GaAs in F-43m, Bi on As's site at the As core of the Frank partial of vacancy type, Burgers vector 1/3⟨111⟩, line along ⟨110⟩, fault plane (111), lowest core structure found, one defect per 16.0 Å of line | r2SCAN | distance from Bi to its nearest atom (in the bulk, charge 0): 2.64 Å | Löwdin charge of Bi (in the bulk, charge 0): 0.20 e | relaxation volume (in the bulk, charge 0): 15.7 Å³